Computed values

| crystal | space group | system | functional | result |
|---|---|---|---|---|
| Mo3Se4(10-11) surface | R-3, No. 148 | - | the study of adsorption in BEEF-vdW (on RPBE's structures) | Bayesian error estimate σ for the adsorption energy of oxygen (BEEF-vdW) 0.37 eV; standard deviation σ_BEEF of the binding energy of adsorbed OOH 0.43 eV; σ_BEEF-vdW(ΔE_ads(O) − ΔE_ads(OOH)) 0.20 eV |
| Fe5Ni2(31-1) surface | C2/m, No. 12 | slab: large | the study of adsorption in BEEF-vdW (on RPBE's structures) | Bayesian error estimate σ for the adsorption energy of oxygen (BEEF-vdW) 0.20 eV |
| Mg2Zr(001) surface | C2/m, No. 12 | - | the study of adsorption in BEEF-vdW (on RPBE's structures) | Bayesian error estimate σ for the adsorption energy of oxygen (BEEF-vdW) 0.48 eV |
| ScVB4(10-12) surface | P6/mmm, No. 191 | slab: large | the study of adsorption in BEEF-vdW (on RPBE's structures) | Bayesian error estimate σ for the adsorption energy of oxygen (BEEF-vdW) 0.26 eV |
| rock salt ZrC(100) surface | Fm-3m, No. 225 | slab: large | the study of adsorption in BEEF-vdW (on RPBE's structures) | Bayesian error estimate σ for the adsorption energy of oxygen (BEEF-vdW) 0.13 eV; standard deviation σ_BEEF of the binding energy of adsorbed OH 0.33 eV; σ_BEEF-vdW(ΔE_ads(O) − ΔE_ads(OH)) 0.27 eV |
| MnCo5Al4(110) surface | P4/mmm, No. 123 | - | the study of adsorption in BEEF-vdW (on RPBE's structures) | Bayesian error estimate σ for the adsorption energy of oxygen (BEEF-vdW) 0.27 eV |
| Fe2Si | P-3m1 | (0001) surface | the study of adsorption in BEEF-vdW (on RPBE's structures) | Bayesian error estimate σ for the adsorption energy of oxygen (BEEF-vdW) 0.19 eV |
| Ti2CN(10-14) surface | R-3m, No. 166 | - | the study of adsorption in BEEF-vdW (on RPBE's structures) | Bayesian error estimate σ for the adsorption energy of oxygen (BEEF-vdW) 0.12 eV |
| C15 YIr2 | Fd-3m | (311) surface | the study of adsorption in BEEF-vdW (on RPBE's structures) | Bayesian error estimate σ for the adsorption energy of oxygen (BEEF-vdW) 0.35 eV; standard deviation σ_BEEF of the binding energy of adsorbed CO 0.23 eV; σ_BEEF-vdW(ΔE_ads(O) − ΔE_ads(CO)) 0.48 eV |
| Hf2Si(211) surface | I4/mcm, No. 140 | - | the study of adsorption in BEEF-vdW (on RPBE's structures) | Bayesian error estimate σ for the adsorption energy of oxygen (BEEF-vdW) 0.30 eV |
| ThSi2-type YSi2(105) surface | - | - | the study of adsorption in BEEF-vdW (on RPBE's structures) | Bayesian error estimate σ for the adsorption energy of oxygen (BEEF-vdW) 0.39 eV |
| ZrCd(001) surface | P4/nmm, No. 129 | - | the study of adsorption in BEEF-vdW (on RPBE's structures) | Bayesian error estimate σ for the adsorption energy of oxygen (BEEF-vdW) 0.38 eV |